Calculated properties

| crystal | symmetry | method | lowest ω<sub>opt</sub>(Γ) (< 0 if imaginary) [1/cm] |
|---|---|---|---|
| TaNi | P4/nmm, no. 129 | AM05 | 142.0 |